When Pb2Sc5Ti2N6 (P63/mmc) is calculated with r²SCAN+rVV10, the density is 6.74 g/cm³, the cohesive energy is 6.14 eV/atom and the states at Fermi level is 0.244 per eV per atom.

We ran r²SCAN+rVV10 on Ac₂AsP (P6₃/mmc) and found that its density is 7.17 g/cm³, its energy above competing phases is 101 meV/atom and its cohesive energy is 5.23 eV/atom.

We ran r²SCAN+rVV10 on Zn4GaAl5Se12 (P1) and found that its density is 4.35 g/cm³, its energy above competing phases is 45 meV/atom and its cohesive energy is 3.64 eV/atom.

We ran r²SCAN on ScHf₃O₆ (Cmm2) and found that its density is 10.37 g/cm³, its energy above competing phases is 126 meV/atom, its cohesive energy is 7.43 eV/atom and its states at Fermi level is 0.24 per eV per atom.

We ran r²SCAN on Ba₁₀Ag₉Te₁₅ (Cm) and found that its density is 5.81 g/cm³, its energy above competing phases is 43 meV/atom, its cohesive energy is 3.62 eV/atom and its states at Fermi level is 0.28 per eV per atom.

When Na₄MgNiTi₂O₈ (P4/mmm) is calculated with r²SCAN+U, the density is 3.99 g/cm³ and the energy above competing phases is 295 meV/atom.

We ran r²SCAN on Ni₅Pt₃ (R-3m) and found that its density is 14.45 g/cm³, its energy above competing phases is 40 meV/atom, its cohesive energy is 5.11 eV/atom and its states at Fermi level is 0.96 per eV per atom.

We ran r²SCAN+U on CuCo₇(TeO₄)(SO₄)₇ (P1) and found that its density is 4.05 g/cm³ and its energy above competing phases is 35 meV/atom.

We ran r²SCAN on NH₄Cu₂Mg₂Cl₇ (Pc) and found that its density is 2.46 g/cm³ and its cohesive energy is 3.32 eV/atom.

When CaFe6Al6 (Immm) is calculated with r²SCAN, the density is 4.83 g/cm³, the energy above competing phases is 31 meV/atom, the cohesive energy is 4.21 eV/atom and the states at Fermi level is 0.45 per eV per atom.

We ran r²SCAN+U on RaNiO₃ (P6₃/mmc) and found that its density is 7.90 g/cm³ and its energy above competing phases is -83 meV/atom.

When Fe₈Ga (I4/mmm) is calculated with r²SCAN, the density is 7.97 g/cm³, the energy above competing phases is 18 meV/atom, the cohesive energy is 4.50 eV/atom and the states at Fermi level is 0.54 per eV per atom.

We ran r²SCAN on Hf2ZrC3 (Immm) and found that its density is 10.56 g/cm³, its energy above competing phases is 4 meV/atom, its cohesive energy is 7.93 eV/atom and its states at Fermi level is 0.12 per eV per atom.

When Zr₃Hg₂C₂ (R-3m) is calculated with r²SCAN, the density is 9.63 g/cm³, the energy above competing phases is -23 meV/atom, the cohesive energy is 5.49 eV/atom and the states at Fermi level is 0.24 per eV per atom.

We ran r²SCAN+D4 on 1T-hafnium disulfide (P-3m1) and found that its density is 5.89 g/cm³ and its energy above competing phases is -90 meV/atom. In the lab, it shows a density of 6.03 g/cm³ (hexagonal, theoretical density).

We ran r²SCAN on Ba₂TaNbO₅N (P4/nmm) and found that its density is 7.73 g/cm³, its energy above competing phases is 23 meV/atom, its cohesive energy is 6.63 eV/atom and its states at Fermi level is 0.20 per eV per atom.

We ran r²SCAN on TmAgSe₂ (Pnma) and found that its density is 7.29 g/cm³ and its energy above competing phases is 0 meV/atom. As measured, TmAgSe2 (orthorhombic, AgErSe2 type, P212121) has a density of 7.35 g/cm³ (X-ray density).

When Ti₂MoSi(PO₄)₆ (R3) is calculated with r²SCAN+U+rVV10, the density is 3.08 g/cm³.

We ran r²SCAN on Ti₂₈CuC₂₄ (R-3) (spin-unpolarized) and found that its density is 4.84 g/cm³, its cohesive energy is 6.92 eV/atom and its states at Fermi level is 0.216 per eV per atom.

When Zn₂TiO₄ (zinc orthotitanate) (I-42d) is calculated with r²SCAN+rVV10, the density is 4.63 g/cm³, the energy above competing phases is 67 meV/atom and the cohesive energy is 5.14 eV/atom. Experiment gives Zn2TiO4 (spinel, Fd-3m) a density of 5.32 g/cm³ (X-ray density).

When Zn₂V₃O₈ (R-3m) is calculated with r²SCAN+U, the density is 4.84 g/cm³ and the energy above competing phases is 68 meV/atom.

We ran r²SCAN on Zr₂Cu₂GeSi (P2₁/m) and found that its density is 7.20 g/cm³, its energy above competing phases is 1 meV/atom, its cohesive energy is 5.29 eV/atom and its states at Fermi level is 0.40 per eV per atom.

When FeBeAl (C2) is calculated with r²SCAN, the density is 4.56 g/cm³, the cohesive energy is 4.10 eV/atom and the states at Fermi level is 0.373 per eV per atom.

When Ni6V2Mo2O17 (R32) is calculated with r²SCAN+U+rVV10, the density is 5.07 g/cm³.